compound; space group; theory; result
Co23B6; Fm-3m; r2SCAN meta-GGA; "plasma frequency 2.74 eV; rms Fermi velocity 1.99 ×10⁵ m/s; resistivity times mean free path 17.4 ×10⁻¹⁶ Ω m²; spin polarisation of current 61 %"
Pd8Ga2As; No. 12; r2SCAN meta-GGA; "plasma frequency 3.60 eV; rms Fermi velocity 4.81 ×10⁵ m/s; resistivity times mean free path 19.8 ×10⁻¹⁶ Ω m²; lowest plasma frequency 2.98 eV; highest plasma frequency 4.43 eV; resistivity times mean free path along best axis 14.0 ×10⁻¹⁶ Ω m²"
BaRhPtBi2; No. 11; r²SCAN+rVV10; "plasma frequency 3.27 eV; rms Fermi velocity 4.39 ×10⁵ m/s; resistivity times mean free path 22.2 ×10⁻¹⁶ Ω m²; lowest plasma frequency 1.36 eV; highest plasma frequency 4.19 eV; resistivity times mean free path along best axis 13.6 ×10⁻¹⁶ Ω m²"
ZrPdGa5; No. 123; r2SCAN meta-GGA; "plasma frequency 5.51 eV; rms Fermi velocity 7.65 ×10⁵ m/s; resistivity times mean free path 13.4 ×10⁻¹⁶ Ω m²; lowest plasma frequency 4.04 eV; highest plasma frequency 6.12 eV; resistivity times mean free path along best axis 11.2 ×10⁻¹⁶ Ω m²"
Co2NiPt9; No. 123; r2SCAN meta-GGA; "plasma frequency 5.67 eV; rms Fermi velocity 4.22 ×10⁵ m/s; resistivity times mean free path 7.60 ×10⁻¹⁶ Ω m²; lowest plasma frequency 5.40 eV; highest plasma frequency 5.79 eV; resistivity times mean free path along best axis 7.17 ×10⁻¹⁶ Ω m²"
Y6ScSe8; No. 225; r²SCAN+rVV10; "plasma frequency 4.10 eV; rms Fermi velocity 6.29 ×10⁵ m/s; resistivity times mean free path 19.8 ×10⁻¹⁶ Ω m²"
Zr2Cu; No. 140; r2SCAN meta-GGA; "plasma frequency 3.64 eV; rms Fermi velocity 2.66 ×10⁵ m/s; resistivity times mean free path 10.9 ×10⁻¹⁶ Ω m²; lowest plasma frequency 3.58 eV; highest plasma frequency 3.76 eV; resistivity times mean free path along best axis 10.6 ×10⁻¹⁶ Ω m²"
Mg3Ag4Al; No. 166; r2SCAN meta-GGA; "plasma frequency 7.70 eV; rms Fermi velocity 13.1 ×10⁵ m/s; resistivity times mean free path 11.2 ×10⁻¹⁶ Ω m²; lowest plasma frequency 7.31 eV; highest plasma frequency 7.88 eV; resistivity times mean free path along best axis 10.5 ×10⁻¹⁶ Ω m²"
CuAl; No. 187; r2SCAN meta-GGA; "plasma frequency 6.16 eV; rms Fermi velocity 9.65 ×10⁵ m/s; resistivity times mean free path 13.7 ×10⁻¹⁶ Ω m²; lowest plasma frequency 6.10 eV; highest plasma frequency 6.30 eV; resistivity times mean free path along best axis 12.7 ×10⁻¹⁶ Ω m²"
SrMg3Ir; No. 221; r2SCAN meta-GGA; "plasma frequency 4.75 eV; rms Fermi velocity 6.88 ×10⁵ m/s; resistivity times mean free path 16.5 ×10⁻¹⁶ Ω m²"
SrMg2In2; No. 139; r2SCAN meta-GGA; "plasma frequency 4.73 eV; rms Fermi velocity 6.53 ×10⁵ m/s; resistivity times mean free path 15.8 ×10⁻¹⁶ Ω m²; lowest plasma frequency 4.49 eV; highest plasma frequency 4.84 eV; resistivity times mean free path along best axis 15.6 ×10⁻¹⁶ Ω m²"
Hf5TaRu6; No. 71; r2SCAN meta-GGA; "plasma frequency 4.14 eV; rms Fermi velocity 5.58 ×10⁵ m/s; resistivity times mean free path 18.1 ×10⁻¹⁶ Ω m²; lowest plasma frequency 4.00 eV; highest plasma frequency 4.40 eV; resistivity times mean free path along best axis 16.7 ×10⁻¹⁶ Ω m²"
Ta3PdAu; No. 107; r2SCAN meta-GGA; "plasma frequency 4.27 eV; rms Fermi velocity 4.74 ×10⁵ m/s; resistivity times mean free path 13.7 ×10⁻¹⁶ Ω m²; lowest plasma frequency 2.56 eV; highest plasma frequency 4.91 eV; resistivity times mean free path along best axis 10.5 ×10⁻¹⁶ Ω m²"
ordered Ba0.5Ca0.5Pt; No. 187; r2SCAN meta-GGA; "plasma frequency 1.93 eV; rms Fermi velocity 3.51 ×10⁵ m/s; resistivity times mean free path 53.4 ×10⁻¹⁶ Ω m²; lowest plasma frequency 1.80 eV; highest plasma frequency 2.17 eV; resistivity times mean free path along best axis 47.9 ×10⁻¹⁶ Ω m²"
CaRh6Sb4; No. 187; r2SCAN meta-GGA; "plasma frequency 3.06 eV; rms Fermi velocity 3.77 ×10⁵ m/s; resistivity times mean free path 21.2 ×10⁻¹⁶ Ω m²; lowest plasma frequency 2.99 eV; highest plasma frequency 3.19 eV; resistivity times mean free path along best axis 18.9 ×10⁻¹⁶ Ω m²"
Ni2Pt3Cu3; No. 71; r2SCAN meta-GGA; "plasma frequency 3.81 eV; rms Fermi velocity 3.23 ×10⁵ m/s; resistivity times mean free path 13.2 ×10⁻¹⁶ Ω m²; lowest plasma frequency 3.06 eV; highest plasma frequency 4.44 eV; resistivity times mean free path along best axis 9.95 ×10⁻¹⁶ Ω m²"